Calculated properties

Compound, System, Method, Average Zn–O(carboxyl) bond length [Å], Mean Zn–O(water) bond distance [Å], Number of hydrogen bonds accepted from the solute by outer-shell water molecules, Count of accepted hydrogen bonds from outer-sphere water
aqueous species Zn(C2H3O2)3(H2O)3⁻, "octahedral, singlet, ligand bound by 3 carboxyl O; ligand, in any protonation state: acetate", B3LYP-D4/C-PCM with 12 explicit outer waters, 2.129, 2.141, 3, 9